Calculated properties

palladium disulfide (space group Pbca) by DFT-LDA -> N(E) within ~0.4 eV of EF 0.200 states/eV per atom